| Crystal | Symmetry | System | Method | Bond length d of the most stretched Cu–Cu pair at a shear strain of 0% [Å] | Bond length d of the most stretched Cu–Cu pair at a shear strain of 1.4% [Å] | Bond length d of the most stretched Cu–Cu pair at a shear strain of 3.5% [Å] | Bond length d of the most stretched Cu–Cu pair at a shear strain of 7% [Å] | Bond length d of the most stretched Cu–Cu pair at a shear strain of 10.5% [Å] |
|---|---|---|---|---|---|---|---|---|
| Cu | Fm-3m, #225 | in shear on (111) along [-1-12], other stresses relaxed | DFT (r2SCAN) | 2.527 | 2.534 | 2.547 | 2.572 | 2.603 |